DFT results

Compound & System & Method & Remark & QCC C_Q for Zn-67 [MHz] & Quadrupole asymmetry parameter η \\
\hline
low-density amorphous InGaZnO4 (4.75 g/cm³) & Zn atom (bonded to 4 O at 1.89 to 2.11 Å), quenched, defect-free, sample ID 4 & r2SCAN meta-GGA & such values missed their lab check; a learned potential made the glass & -31.1 & 0.73 \\